Simulation summary

Task: estimate the derived from perturbation theory for the dielectric response (r2SCAN) result for indium sulfide (Fddd, #70).
Answer: greatest of the three principal refractive indices 2.71 and mean Born dynamical charge on In 3.66 e